First-principles data

- added oxygen atom in amorphous Ru70Ta30, single cell, highest saddle of the easiest percolating path, neighbours Ta 1.96, Ta 1.97, Ru 2.12 Å, no ZPE: RPBE on rescaled r2SCAN geometries (remark: not checked against measurements; the glass itself settled at a site, which makes this unsure; a most stable site has a host atom moved to another place, and a lower one may have been missed; for H in metallic glasses such barriers are mostly above the measured ones; a learned potential made the glass) activation energy for diffusion 1.66 eV
- monoclinic hafnium(IV) oxide (P2_1/c, No. 14), Si substituting for Hf adjacent to Ti substituting for Hf, charge -1, spin 1/2, about C1 symmetry, nucleus: Ti with 7 O at 2.01 to 2.33 Å and 1 Si at 2.83 Å, part of the defect and with the most spin: DD-PBE0 on HSE06 geometries (remark: transition-metal guests' couplings missed their lab check; much of the isotropic part may be the PAW potential's error; the orbital term is left out, and may be large) isotropic hyperfine parameter a for ⁴⁷Ti 44.0 MHz
- 4H-SiC (P63mc), Nb on Si's site, 4H polytype, charge 0, spin 1/2, on the quasi-cubic site of Si, about C1 symmetry, nucleus: Si with 4 C at 1.85 to 1.89 Å, 3.11 Å from the atom with the most spin: hybrid DFT (HSE06) (remark: not fully relaxed) Voronoi spin population of the atom 0.013 electrons, site-projected net spin of s character (PAW sphere) 0.005 electrons, atomic p spin population ρ_p (PAW sphere) 0.006 electrons
- AlTiN2 (I4_1/amd, No. 141), Rh substituting for Ti, chemically ordered alloy: optB86b-vdW on r2SCAN geometries (remark: not checked against measurements) solution energy of Rh relative to bulk Rh and bulk Ti 5.15 eV